Calculated properties

Within r2SCAN+rVV10//rev-vdW-DF2, the reaction Ru(Me-amd)2(CO)* → Ru(Me-amd)(CO)* + Me-amd* on Ru/Si-terminated CsCl-type RuSi(110) (Me-amd: N,N'-dimethylacetamidinate) (remark: the same calculation in rev-vdW-DF2 missed its lab check) is found to have a forward activation barrier from the adsorbed reactant of 0.65 eV.
the dissociation of adsorbed CH₃CCH into adsorbed CH₃CC and H on Mo(111) was studied in r2SCAN+rVV10//rev-vdW-DF2 (remark: the same calculation in rev-vdW-DF2 missed its lab check), where its forward activation barrier from the adsorbed reactant equals 0.56 eV and its E_a,app (from the gas-phase reactant) equals -2.94 eV.
Within optB88-vdW//rev-vdW-DF2, the reaction SiHCl* → SiCl* + H* on Si-terminated HfSi(210) (axes b < c < a) (remark: the same calculation in rev-vdW-DF2 missed its lab check) is found to have a forward activation barrier from the adsorbed reactant of 0.48 eV.
the reaction CH2CH(C)C(CCH)CHC* → CH2CHC(CCH)CHC* + C* on Ru(10-15) was studied in optB88-vdW//rev-vdW-DF2 (remark: the same calculation in rev-vdW-DF2 missed its lab check), where its forward activation barrier from the adsorbed reactant equals 0.47 eV.
the reaction Ta((CH3)3CN)* → Ta(CH3C(CH2)(CH3)N)* + H* on N-terminated ε-TaN(10-11) was studied in rev-vdW-DF2 (remark: this method missed its lab check), where its forward activation barrier from the adsorbed reactant equals 0.31 eV.
Within optB88-vdW//rev-vdW-DF2, the reaction CH2OH* → CHOH* + H* on Ni-terminated δ-Ni2Si(100) (axes b < a < c) (remark: the same calculation in rev-vdW-DF2 missed its lab check) is found to have a forward activation barrier from the adsorbed reactant of 0.63 eV.
*W(CH₃) → *W + *CH₃ on W(110) was studied in rev-vdW-DF2 (remark: this method missed its lab check), where its forward activation barrier from the adsorbed reactant equals 0.30 eV.
the reaction Ta(CH3)2Cl* → Ta(CH3)Cl* + CH3* on Si-terminated TaSi2(10-12) was studied in optB88-vdW//rev-vdW-DF2 (remark: the same calculation in rev-vdW-DF2 missed its lab check; the surface itself rearranges), where its forward activation barrier from the adsorbed reactant equals 0.57 eV.
Within r2SCAN+rVV10//rev-vdW-DF2, loss of one H atom from adsorbed CH₃NH to the surface, forming CH₃N* and H*, on Si-terminated MoSi₂(112) in the tetragonal phase (remark: the same calculation in rev-vdW-DF2 missed its lab check) is found to have a forward activation barrier from the adsorbed reactant of 1.65 eV.
the reaction Al(N(CH3)2)(CH3)2* → Al(CH3)2* + N(CH3)2* on Al/Sc-terminated Al3Sc(111) was studied in RPBE//rev-vdW-DF2, where its forward activation barrier from the adsorbed reactant equals 0.70 eV and its E_a,app (from the gas-phase reactant) equals 0.30 eV.
scission of surface-bound CH₂CCH into surface-bound CH₂C and CH on Ir(111) was studied in r2SCAN+rVV10//rev-vdW-DF2 (remark: the same calculation in rev-vdW-DF2 missed its lab check), where its forward activation barrier from the adsorbed reactant equals 0.75 eV.
Si(CH₃)₂* → SiCH₃* + CH₃* on Al-terminated θ-CuAl₂(001) was studied in optB88-vdW//rev-vdW-DF2 (remark: the same calculation in rev-vdW-DF2 missed its lab check), where its forward activation barrier from the adsorbed reactant equals 1.00 eV.
Within optB88-vdW//rev-vdW-DF2, the reaction SiI3OC(CH3)(CHC(CH3)(O))* → SiI2OC(CH3)(CHC(CH3)(O))* + I* on Ni/Si-terminated NiSi(111) (remark: the same calculation in rev-vdW-DF2 missed its lab check; a lower, chelated state may have been missed; the barrier may be too low, as DFT didn't follow the whole path) is found to have a forward activation barrier from the adsorbed reactant of 0.11 eV.
Within optB88-vdW//rev-vdW-DF2, the reaction SiCl2N(C(CH3)(NCH3))(CH3)* → SiClN(C(CH3)(NCH3))(CH3)* + Cl* on Si-terminated NiSi2(111) (remark: the same calculation in rev-vdW-DF2 missed its lab check) is found to have a forward activation barrier from the adsorbed reactant of 0.36 eV.
Within RPBE//rev-vdW-DF2, the fragmentation of surface-bound MoO₂(NH)Cl₂ into surface-bound MoO₂Cl₂ and NH on the (001) face of beta-Mo₂N terminated by molybdenum and nitrogen is found to have a forward activation barrier from the adsorbed reactant of 1.64 eV.
Within RPBE//rev-vdW-DF2, HF* + * → F* + H* on Rh(111), with * a surface site is found to have a forward activation barrier from the adsorbed reactant of 0.82 eV and an E_a,app (from the gas-phase reactant) of 0.77 eV.
H atom transfer from adsorbed AlHCl to the Al-terminated Al₃Ta(110) surface, leaving AlCl* was studied in r2SCAN+rVV10//rev-vdW-DF2 (remark: the same calculation in rev-vdW-DF2 missed its lab check; the top lies below the separated reactants or products), where its forward activation barrier from the adsorbed reactant equals 0.68 eV.
the dissociation of adsorbed N(CH₃)₃ into adsorbed CH₃N(CH₂)CH₃ and H on Co(0001) was studied in r2SCAN+rVV10//rev-vdW-DF2 (remark: the same calculation in rev-vdW-DF2 missed its lab check), where its forward activation barrier from the adsorbed reactant equals 0.97 eV and its E_a,app (from the gas-phase reactant) equals -0.24 eV.
Within optB88-vdW//rev-vdW-DF2, the reaction Ti(cyclo[CCHCHCHCH])Cl3* → TiCl3* + cyclo[CCHCHCHCH]* on N/Ti-terminated TiN(100) (remark: the same calculation in rev-vdW-DF2 missed its lab check; close to its periodic image, so may depend on the cell's size) is found to have a forward activation barrier from the adsorbed reactant of 2.10 eV.
H atom transfer from adsorbed SiH₂F₂ to the Si-terminated CoSi₂(111) surface, leaving SiHF₂* was studied in r2SCAN+rVV10//rev-vdW-DF2 (remark: the same calculation in rev-vdW-DF2 missed its lab check; the saddle is mainly another motion than the bond's breaking), where its forward activation barrier from the adsorbed reactant equals 0.27 eV and its E_a,app (from the gas-phase reactant) equals 0.03 eV.
Ru(CH₃C(CH₂)CH₃)F₄(ad) → RuF₄(ad) + CH₃C(CH₂)CH₃(ad) on RuAl(100) (Al-terminated) was studied in optB88-vdW//rev-vdW-DF2 (remark: the same calculation in rev-vdW-DF2 missed its lab check; only an estimate, as no saddle converged), where its forward activation barrier from the adsorbed reactant equals 0.86 eV.
Within optB88-vdW//rev-vdW-DF2, the SiI₂CH₂CHCH₂* → CH₂CHCH₂* + SiI₂* step on Si-terminated RhSi(011), MnP prototype, with b < a < c (remark: the same calculation in rev-vdW-DF2 missed its lab check; the barrier may be far too high, as the path may not begin at the reactant's lowest pose) is found to have a forward activation barrier from the adsorbed reactant of 0.56 eV.
Within optB88-vdW//rev-vdW-DF2, the reaction Ni(cyclo[C(CHCH3)CHCHCHCH])* → Ni* + cyclo[C(CHCH3)CHCHCHCH]* on Al/Ni-terminated NiAl(110) precovered with 2.1 I per nm² (surface cell area 0.94 nm²) (remark: the same calculation in rev-vdW-DF2 missed its lab check on clean surfaces' barriers; only an estimate, as no saddle converged) is found to have a forward activation barrier from the adsorbed reactant of 1.74 eV, an E_TS − E(separately adsorbed products) of 0.99 eV and a ΔE_a,app (covered − clean), with gas-phase reference states of 0.19 eV.
the splitting of an adsorbed C₂H₆ molecule into 2 CH₃ adspecies on Al/Co-terminated CoAl(110) was studied in rev-vdW-DF2 (remark: this method missed its lab check; only an estimate, as no saddle converged), where its forward activation barrier from the adsorbed reactant equals 2.36 eV and its E_a,app (from the gas-phase reactant) equals 2.14 eV.